First-principles data

We ran r2SCAN meta-GGA on a hexagonal Mg6MnGa2(10-10) slab (P-62m) (6.9 Å film) (remark: not the ground state) and found that its ⟨dNN⟩ is 2.868 Å, its slab thickness between the outermost nuclei is 5.109 Å and its shortest interatomic contact is 2.826 Å.

We ran GGA-PBEsol on MgHg2STeSe (Cm) and found that its volume is 28.5 A^3/atom.

When rhombohedral Pt4Cu (R-3m) is calculated with GGA-PBEsol, the elastic constant C33 is 375.1 GPa, the elastic constant C44 is 44.24 GPa, the Poisson's ratio (Voigt–Reuss–Hill average) is 0.374, the longitudinal sound velocity vl (polycrystalline) is 4.319 km/s, the shear sound speed (polycrystalline) is 1.940 km/s and the ΘD (elastic) is 267.9 K.

We ran mBEEF on NiAs-type titanium(II) selenide (P6_3/mmc) and found that its density of electronic states g(E) within roughly 0.4 eV on either side of the Fermi level is 0.667 states/eV per atom.

We ran PET-OMat-S (machine-learned potential) on a neutral vacant N site in inverse perovskite Ca3TlN (40-atom cell, from the pure elements) and found that its E_f is 1.47 eV.

We ran OFR2 on tetragonal Ca2Ru2O7 (I4_1/amd) and found that its density of electronic states g(E) within roughly 0.4 eV on either side of the Fermi level is 0.678 states/eV per atom.

We ran GGA-PBEsol on Sn substituting for Si in Au4Si (C2221) (1 in 6) and found that its ΔE_sub is 0.47 eV.

We ran MACE-MPA-0 (machine-learned potential) on tetragonal Pt5Pd3 (P4/mmm) and found that its bulk modulus is 214 GPa.

We ran DFT-LDA on a 2D form of hexagonal In2SeS (P6_3mc) (4 layers) and found that its theoretical minimum vertical band gap is 0.707 eV.

When rhombohedral Ge3Si3N8 (R3) is calculated with HSE06 hybrid DFT, the theoretical largest gap near EF is 4.708 eV and the theoretical energy gap between occupied and unoccupied states is 4.708 eV.

We ran r2SCAN meta-GGA on rhombohedral Ca3Ag7Zn2 (R-3m) and found that its volume is 20.6 A^3/atom.

We ran GGA-PBEsol on the (110) surface of tetragonal cadmium monoxide (CdO) (I4/mcm) (10.8 Å film) and found that its EA is 4.81 eV.

When a monoclinic Ag7In3(100) slab (C2/m) (7.3 Å film) is calculated with GGA-PBEsol, the work function is 4.34 eV.

When the (100) surface of Tl2ZnF4 (I4/mmm) (8.2 Å film) is calculated with EV93, the ionization potential (IP) is 5.79 eV.

When cubic Ra2CaSeO6 (Fm-3m) is calculated with PET-MAD-S 1.6 (machine-learned potential), the volume is 14.3 A^3/atom.

We ran TM on an Y-for-Hf substitution in a sheet of Hf3S4Se2 (1 in 12) (remark: doubtful) and found that its work function is 6.43 eV.